{"formula": "a single Pd adatom on TiN(111), with a full layer of O in the places of the next N", "xc": "transition-state theory on rev-vdW-DF2 with r2SCAN+rVV10's prefactor", "remark": "the same calculation in r2SCAN+rVV10 missed its lab check on barriers; an idealized termination; only a scale, as the barrier is under 3 kT", "jump rate per path along the easiest diffusion direction at 400 °C [s⁻¹]": 8.3e+10}
{"formula": "a single F adatom on Pt(111)", "xc": "transition-state theory on r2SCAN+rVV10", "remark": "this method missed its lab check on barriers; the program warned about an electronic state", "jump rate per path along the easiest diffusion direction at 25 °C [s⁻¹]": 4.9e+09, "jump rate per path along the easiest diffusion direction at 100 °C [s⁻¹]": 1.8e+10, "jump rate per path along the easiest diffusion direction at 250 °C [s⁻¹]": 7.9e+10}
{"formula": "single antimony adatom on the chlorine-terminated (111) surface of silicon (one chlorine atom per top-layer atom)", "xc": "transition-state theory on r2SCAN+rVV10", "remark": "this method missed its lab check on barriers; a barrier under about 0.01 eV isn't resolved; the adatom is metastable, as it's lower once it enters or rearranges the surface; the prefactor is assumed, and may be tenfold off; only a scale, as the barrier is under 3 kT", "jump rate per path along the easiest diffusion direction at 25 °C [s⁻¹]": 4.7e+12, "jump rate per path along the easiest diffusion direction at 100 °C [s⁻¹]": 6.3e+12, "jump rate per path along the easiest diffusion direction at 250 °C [s⁻¹]": 9.3e+12, "jump rate per path along the easiest diffusion direction at 400 °C [s⁻¹]": 1.2e+13}
{"formula": "a single W adatom on two layers of pseudomorphic Ag on W(110)", "xc": "transition-state theory on PBEsol with r2SCAN+rVV10's prefactor", "remark": "not checked against measurements; the adatom is metastable, as it's lower once it enters or rearranges the surface; the added element's arrangement is assumed", "jump rate per path along the easiest diffusion direction at 25 °C [s⁻¹]": 64000, "jump rate per path along the easiest diffusion direction at 100 °C [s⁻¹]": 2e+06, "jump rate per path along the easiest diffusion direction at 250 °C [s⁻¹]": 1e+08, "jump rate per path along the easiest diffusion direction at 400 °C [s⁻¹]": 9.3e+08}
{"formula": "single tungsten adatom on Ru(0001) whose surface layer is a quarter Ge", "xc": "transition-state theory on PBEsol", "remark": "not checked against measurements; the added element's arrangement is assumed; the prefactor is assumed, and may be tenfold off", "jump rate per path along the easiest diffusion direction at 25 °C [s⁻¹]": 0.14, "jump rate per path along the easiest diffusion direction at 100 °C [s⁻¹]": 95, "jump rate per path along the easiest diffusion direction at 250 °C [s⁻¹]": 180000, "jump rate per path along the easiest diffusion direction at 400 °C [s⁻¹]": 1.3e+07}
{"formula": "one Ni adatom on the Au(111) surface biaxially compressed by 1.5%", "xc": "transition-state theory on RPBE with r2SCAN+rVV10's prefactor", "remark": "not checked against measurements; only a scale, as the barrier is under 3 kT", "jump rate per path along the easiest diffusion direction at 250 °C [s⁻¹]": 3.7e+11, "jump rate per path along the easiest diffusion direction at 400 °C [s⁻¹]": 6e+11}
{"formula": "Pd monomer on bare GaAs(110)", "xc": "transition-state theory on HSE06//r2SCAN+rVV10 with r2SCAN+rVV10's prefactor", "remark": "the same calculation in r2SCAN+rVV10 missed its lab check on barriers; it lies within the top layers, so is no ordinary adatom", "jump rate per path along the easiest diffusion direction at 25 °C [s⁻¹]": 52000, "jump rate per path along the easiest diffusion direction at 100 °C [s⁻¹]": 1.7e+06, "jump rate per path along the easiest diffusion direction at 250 °C [s⁻¹]": 8.9e+07, "jump rate per path along the easiest diffusion direction at 400 °C [s⁻¹]": 8e+08}
{"formula": "a single Hf adatom on Os(0001)", "xc": "transition-state theory on r2SCAN+rVV10", "remark": "this method missed its lab check on barriers", "jump rate per path along the easiest diffusion direction at 25 °C [s⁻¹]": 29000, "jump rate per path along the easiest diffusion direction at 100 °C [s⁻¹]": 1.1e+06, "jump rate per path along the easiest diffusion direction at 250 °C [s⁻¹]": 6.8e+07, "jump rate per path along the easiest diffusion direction at 400 °C [s⁻¹]": 6.7e+08}
{"formula": "isolated Cl adatom on Hf(0001)", "xc": "transition-state theory on RPBE with PBEsol's prefactor", "remark": "the same calculation in r2SCAN+rVV10 missed its lab check on barriers; the program warned about an electronic state; the slab's magnetism may be an artefact", "jump rate per path along the easiest diffusion direction at 25 °C [s⁻¹]": 1.5e+09, "jump rate per path along the easiest diffusion direction at 100 °C [s⁻¹]": 6.9e+09, "jump rate per path along the easiest diffusion direction at 250 °C [s⁻¹]": 3.8e+10, "jump rate per path along the easiest diffusion direction at 400 °C [s⁻¹]": 9.9e+10}
{"formula": "Mg monomer on bare GaN(10-10)", "xc": "transition-state theory on PBEsol", "remark": "the same calculation in r2SCAN+rVV10 missed its lab check on barriers; the adatom is metastable, as it's lower once it enters or rearranges the surface; the prefactor is assumed, and may be tenfold off", "jump rate per path along the easiest diffusion direction at 25 °C [s⁻¹]": 6.9e+08, "jump rate per path along the easiest diffusion direction at 100 °C [s⁻¹]": 5.4e+09, "jump rate per path along the easiest diffusion direction at 250 °C [s⁻¹]": 6.1e+10, "jump rate per path along the easiest diffusion direction at 400 °C [s⁻¹]": 2.5e+11}
{"formula": "a single Ag adatom on Rh(111)", "xc": "transition-state theory on r2SCAN+rVV10 with PBEsol's prefactor", "remark": "this method missed its lab check on barriers; the slab's magnetism may be an artefact", "jump rate per path along the easiest diffusion direction at 25 °C [s⁻¹]": 4.5e+10}
{"formula": "single molybdenum adatom on Al(111) whose surface layer is a quarter In", "xc": "transition-state theory on r2SCAN+rVV10", "remark": "not checked against measurements; the adatom is metastable, as it's lower once it enters or rearranges the surface; functionals disagree on its spin; the added element's arrangement is assumed; the prefactor is assumed, and may be tenfold off", "jump rate per path along the easiest diffusion direction at 25 °C [s⁻¹]": 3.3, "jump rate per path along the easiest diffusion direction at 100 °C [s⁻¹]": 1200, "jump rate per path along the easiest diffusion direction at 250 °C [s⁻¹]": 1.1e+06, "jump rate per path along the easiest diffusion direction at 400 °C [s⁻¹]": 5.1e+07}